compound, symmetry, functional, remark, formation energy [eV per atom]
BiSbTe₅, #8, LDA, -, 0.02
rubidium barium phosphide (RbBaP), #194, HSE06, -, -0.72
LuSb2O4Cl, P4/mmm, PBEsol, -, -2.08
LaNiZn4, P-6m2, HSE06, doubtful: it includes the strain energy of another functional's geometry, -0.34
intermetallic Pd₂AgAl, #123, PET-OMat-S (machine-learned potential), -, -0.61
Ti3Fe3Ir3InGa2, Imm2, r2SCAN, -, -0.50
intermetallic Ag₂Sn, #15, SevenNet-l3i5 (machine-learned potential), -, 0.00
yttrium copper silicide (YCuSi), #189, HSE06, -, -0.69
potassium thallium lead bromide (KTlPb₂Br₆), #146, HSE06, -, -1.22
intermetallic ZrAuIn, #187, r2SCAN, doubtful: the cell's symmetry or starting geometry may have kept it from a lower structure, -0.49
strontium lanthanum zinc silicide (SrLaZn₂Si₂), #164, PBEsol, -, -0.56
intermetallic Ta₄WRu₃, #139, PBEsol, -, -0.29
sodium thallium telluride (NaTlTe₂), #187, SCAN, -, -0.50
TlSbTe₂ (thallium antimony telluride), #160, HSE06, -, -0.23
strontium calcium chloride (SrCaCl₄), #65, r2SCAN+SOC, -, -2.77
platinum gallium silicide (PtGaSi), #216, vdW-DF-cx, -, -0.46